Calculated properties

B3LYP-D4/C-PCM with no outer waters predicts that [Ba(C2H3O2)(OH)(H2O)4] dissolved in water (roughly capped trigonal prismatic, singlet, ligand bound by 2 carboxyl O; ligand, in any protonation state: acetate) has a Ba–O_carboxyl bond distance of 2.779 Å, a r(Ba-OH) of 2.757 Å, a minimum Ba–O(H2O) bond distance of 2.773 Å and a longest Ba–O(aqua) distance of 2.877 Å.